First-principles data

r²SCAN+rVV10 with HSE06 band edges run on LiTlHPO3 in C2, N on O's site, site 4c at 0.15 0.56 0.59 (remark: further charges may be stable) finished: transition level above valence band (+1/0) = 1.25 eV, transition level below conduction band (+1/0) = 3.89 eV, transition level above valence band (0/-1) = 1.88 eV, transition level below conduction band (0/-1) = 3.26 eV
HSE06 run on monoclinic ditantalum pentoxide in Cm, no. 8, Ta_{i} finished: transition level above valence band (+5/+4) = 3.65 eV, transition level below conduction band (+5/+4) = 0.99 eV, transition level above valence band (+4/+3) = 3.67 eV, transition level below conduction band (+4/+3) = 0.97 eV, transition level above valence band (+3/+1) = 4.11 eV, transition level below conduction band (+3/+1) = 0.53 eV
HSE06 run on sulvanite-type copper tantalum telluride, W_{Ta} finished: transition level above valence band (+1/0) = 1.03 eV, transition level below conduction band (+1/0) = 0.69 eV, transition level above valence band (0/-1) = 1.54 eV, transition level below conduction band (0/-1) = 0.18 eV
r²SCAN with HSE06 band edges run on tetragonal ordered Mg0.5Zn0.5S in P-4m2, no. 115, Eu_{Zn} finished: transition level above valence band (+1/0) = 1.15 eV, transition level below conduction band (+1/0) = 2.66 eV
HSE06 run on AgCuCdSnSe4 in I-4, Sr on Ag's site finished: transition level above valence band (+1/0) = 0.61 eV, transition level below conduction band (+1/0) = 0.00 eV
PBE0 run on monoclinic ZrO2 in P21/c, Mg on Zr's site next to interstitial H (remark: the host may rearrange around Mg_Zr–H_i(+1)) finished: transition level above valence band (+1/-1) = 1.48 eV
r²SCAN+rVV10 with HSE06 band edges run on triclinic SrSbS2F in P-1, no. 2, S_{F}, site 2i at 0.0 0.25 1.0 (remark: further charges may be stable) finished: transition level above valence band (+3/+1) = 0.41 eV, transition level below conduction band (+3/+1) = 1.65 eV, transition level above valence band (+1/-1) = 1.45 eV, transition level below conduction band (+1/-1) = 0.61 eV
HSE06 run on CuZnGaSe3 in Cm, Al on Zn's site finished: transition level above valence band (+1/0) = 1.18 eV, transition level below conduction band (+1/0) = 0.01 eV
HSE06 run on beta-Ga2O3 in C2/m, Ge on Ga's site next to N on O's site (remark: Ge_Ga–N_O(+5) is lower with its parts further apart; Ge_Ga–N_O(+5) may not be converged; the host may rearrange around Ge_Ga–N_O(+3)) finished: transition level above valence band (+5/+3) = 0.55 eV, transition level below conduction band (+5/+3) = 3.63 eV
HSE06 run on monoclinic C9H5N3 in P21/c, no. 14, Si_{N}, site 4e at 0.38 0.04 0.66 finished: transition level above valence band (+1/0) = 0.77 eV, transition level below conduction band (+1/0) = 2.35 eV
r²SCAN with HSE06 band edges run on MgGeN2 in I-42d, interstitial Ge (remark: further charges may be stable) finished: transition level above valence band (+1/0) = 3.32 eV, transition level below conduction band (+1/0) = 0.64 eV
HSE06 run on rutile SnO2 in P42/mnm, Al on Sn's site next to In on Sn's site finished: transition level above valence band (0/-1) = 0.79 eV, transition level below conduction band (0/-1) = 2.05 eV, transition level above valence band (-1/-2) = 1.43 eV, transition level below conduction band (-1/-2) = 1.41 eV